First-principles data

- Al2ScF9 (space group P4/mmm): DFT-PBEsol energy of formation -3.69 eV/atom
- NbHf4C5 (space group I4/mmm): MACE-MPA-0 (machine-learned potential) energy of formation -0.94 eV/atom
- NbCs3O8 (space group I-42m): revTPSS (remark: doubtful: it includes the strain energy of another functional's geometry) energy of formation -1.36 eV/atom
- hexagonal WC: PET-OMat-S (machine-learned potential) energy of formation -0.18 eV/atom; vs observed: formation enthalpy = -38.1 kJ/mol (hexagonal, 298 K, error above 10%)
- Na2SO (space group P31m): PBE+D3(BJ) (remark: doubtful: it includes the strain energy of another functional's geometry) energy of formation -1.11 eV/atom
- Ta2Y2O9 (space group C2/m): DFT-PBE (remark: doubtful: it includes the strain energy of another functional's geometry) energy of formation -2.79 eV/atom
- YbIn2Sb2 (space group P-3m1): DFT-PBEsol energy of formation -0.28 eV/atom
- TiVGe (space group Pnma): DFT-PBE energy of formation -0.55 eV/atom
- B6As5N (space group P31m): DFT-PBE energy of formation 0.00 eV/atom
- Sn2Cu3Co3 (space group Pmm2): PET-OMat-S (machine-learned potential) energy of formation 0.08 eV/atom
- Mg2ZnO3 (space group P-3m1): DFT-PBE energy of formation -2.22 eV/atom
- Ca4CBr4 (space group I4/mmm): DFT-PBEsol energy of formation -1.38 eV/atom